Simulation summary

Formula & Case & Method & Remark & ΔE_des of the etch product [eV] \\
\hline
(100) crystal plane of beta-phase ZrF4, as a surface & reaction Zr(OiPr)2* + 2 F* → Zr vacancy + ZrF2(OiPr)2(g) at a top Zr atom (originally bonded to 6 F), 1.54 nm² cell & RPBE//r2SCAN+rVV10 & not checked against measurements; a state may be metastable & 0.44 \\
MgCl2 (10-14) & reaction Mg* + 2 Cl* → Mg vacancy + MgCl2(g) at a top Mg atom (originally bonded to 5 Cl), 1.56 nm² cell & HSE06-D3(BJ)//r2SCAN+rVV10 & not checked against measurements & 3.48 \\